Relaxed structures from a DFT study of Co substituting for Al at the Σ9 (221)[1-10] symmetric tilt grain boundary in CsCl-type RuAl

They can include metastable forms and reference structures, such as a clean host or a free molecule. Learned potentials proposed many of the starting structures, and made any amorphous part.

A bicrystal and its third vector (Al71CoRu72, net moment 4 μB), relaxed in r2SCAN:
144
Lattice="6.328 6.328 0 -6.328 6.328 0 0.0001 0 24.4092" pbc="T T T"
Al 0 2.82 0
Ru -2.109 4.214 0
Ru 2.109 4.214 0
Al -4.218 5.723 0
Al 0 5.723 0
Al 4.218 5.723 0
Al -2.11 9.148 0
Al 2.11 9.148 0
Ru 0 10.543 0
Ru -4.218 7.877 1.266
Ru 0 7.877 1.264
Ru 4.218 7.877 1.266
Al -2.109 6.269 1.669
Al 2.109 6.269 1.669
Al 0 12.597 1.667
Ru -4.218 4.909 2.189
Ru 0 4.909 2.188
Ru 4.218 4.909 2.189
Al -2.108 3.626 2.649
Al 2.11 3.626 2.649
Al 0.001 9.954 2.645
Ru 0.001 2.117 2.933
Ru -2.11 8.446 2.934
Ru 2.112 8.447 2.934
Al -4.219 7.013 3.683
Al 0 7.013 3.676
Al 4.22 7.012 3.683
Ru -2.109 5.64 4.166
Ru 2.109 5.64 4.166
Ru 0 11.966 4.162
Al 0 4.191 4.641
Al -2.109 10.524 4.645
Al 2.109 10.525 4.645
Ru -2.109 2.821 5.09
Ru 2.11 2.821 5.09
Ru 0 9.148 5.083
Al 0 1.446 5.552
Al -2.108 7.778 5.559
Al 2.108 7.778 5.559
Ru -4.213 6.332 6.109
Ru 0 6.327 6.097
Ru 4.214 6.332 6.109
Al -2.107 4.885 6.664
Al 2.108 4.885 6.664
Al 0 11.21 6.655
Ru 0 3.51 7.12
Ru -2.113 9.843 7.124
Ru 2.113 9.843 7.124
Al 0 8.462 7.547
Al -2.111 2.135 7.57
Al 2.111 2.135 7.57
Ru 0 0.687 8.045
Ru -2.098 7.023 8.064
Ru 2.099 7.023 8.064
Al -4.217 5.646 8.534
Al 4.216 5.646 8.534
Al 0 5.651 8.518
Ru -2.084 4.217 9.284
Ru 2.083 4.217 9.284
Ru 0 10.513 9.268
Al 0 2.694 9.551
Al -2.126 9.038 9.557
Al 2.126 9.038 9.556
Ru -4.22 7.747 10.028
Ru 4.22 7.748 10.028
Ru 0 7.774 10.056
Al 0 0.046 10.53
Al -2.109 6.384 10.555
Al 2.11 6.385 10.555
Ru -4.217 4.773 10.947
Ru 4.219 4.774 10.947
Ru 0.001 4.794 10.975
Ru 0 2.124 12.205
Al -2.134 3.473 12.201
Al 2.135 3.473 12.202
Al -4.23 6.925 12.205
Co 0.001 6.861 12.206
Al 4.228 6.926 12.205
Ru -2.066 8.419 12.205
Ru 2.065 8.42 12.205
Al -0.001 9.863 12.202
Ru 0.001 4.793 13.435
Ru -4.217 4.773 13.464
Ru 4.219 4.774 13.463
Al 0 0.048 13.879
Al -2.109 6.386 13.855
Al 2.11 6.385 13.855
Ru -4.22 7.748 14.382
Ru 4.22 7.748 14.382
Ru 0 7.777 14.355
Al 0 2.694 14.86
Al -2.127 9.039 14.854
Al 2.127 9.039 14.855
Ru -2.083 4.219 15.124
Ru 2.083 4.219 15.124
Ru 0 10.514 15.138
Al -4.216 5.646 15.876
Al 4.216 5.646 15.876
Al 0 5.653 15.89
Ru -2.098 7.024 16.347
Ru 2.099 7.024 16.347
Ru 0 0.687 16.365
Al -2.11 2.136 16.839
Al 2.111 2.136 16.839
Al 0 8.463 16.864
Ru 0 3.512 17.29
Ru -2.113 9.844 17.286
Ru 2.113 9.844 17.286
Al -2.107 4.885 17.745
Al 2.108 4.885 17.745
Al 0 11.209 17.754
Ru -4.213 6.332 18.3
Ru 0 6.327 18.313
Ru 4.214 6.332 18.3
Al 0.001 1.447 18.858
Al -2.108 7.778 18.851
Al 2.109 7.778 18.852
Ru -2.109 2.82 19.319
Ru 2.11 2.82 19.319
Ru 0 9.147 19.326
Al 0 4.19 19.769
Al -2.108 10.523 19.764
Al 2.109 10.524 19.764
Ru -2.109 5.639 20.243
Ru 2.11 5.639 20.243
Ru 0 11.966 20.246
Al -4.218 7.013 20.726
Al 0.001 7.013 20.733
Al 4.219 7.013 20.726
Ru 0.001 2.116 21.476
Ru -2.109 8.446 21.477
Ru 2.111 8.446 21.477
Al -2.108 3.626 21.76
Al 2.109 3.626 21.76
Al 0.001 9.954 21.763
Ru -4.217 4.909 22.22
Ru 0.001 4.908 22.222
Ru 4.218 4.909 22.22
Al -2.109 6.269 22.741
Al 2.109 6.269 22.741
Al 0 12.597 22.742
Ru -4.218 7.877 23.144
Ru 0 7.877 23.145
Ru 4.218 7.877 23.144

A bicrystal and its third vector (Al23CoRu24, net moment 3.7 μB), relaxed in r2SCAN:
48
Lattice="4.2186 0 0.0001 2.1093 6.328 -0.0001 0.0003 -0.0004 24.3844" pbc="T T T"
Al 4.219 2.831 0.003
Ru 2.109 4.222 0
Al 4.218 5.731 0
Ru 2.109 1.557 1.265
Al 2.109 6.276 1.671
Ru 4.219 4.916 2.187
Al 2.109 3.633 2.649
Ru 4.218 2.124 2.932
Al 2.109 0.692 3.681
Ru 2.109 5.644 4.166
Al 4.219 4.199 4.643
Ru 2.109 2.825 5.087
Al 4.219 1.45 5.562
Ru 2.109 0.006 6.104
Al 2.109 4.889 6.662
Ru 4.219 3.518 7.12
Al 2.109 2.135 7.552
Ru 4.219 0.691 8.076
Al 4.219 5.649 8.522
Ru 2.109 4.201 9.282
Al 4.219 2.705 9.533
Ru 2.11 1.437 10.055
Al 4.219 0.043 10.561
Ru 4.219 4.775 10.971
Co 2.11 0.53 12.193
Ru 4.219 2.089 12.192
Al 2.11 3.466 12.191
Ru 4.22 4.775 13.413
Al 4.219 0.043 13.824
Ru 2.11 1.437 14.33
Al 4.219 2.705 14.852
Ru 2.11 4.201 15.102
Al 4.219 5.648 15.863
Ru 4.219 0.691 16.309
Al 2.11 2.134 16.833
Ru 4.219 3.518 17.264
Al 2.11 4.889 17.722
Ru 2.11 0.006 18.281
Al 4.219 1.45 18.823
Ru 2.11 2.825 19.298
Al 4.219 4.199 19.742
Ru 2.11 5.644 20.219
Al 2.11 0.691 20.704
Ru 4.219 2.124 21.454
Al 2.11 3.633 21.736
Ru 4.219 4.916 22.197
Al 2.11 6.276 22.714
Ru 2.11 1.556 23.12
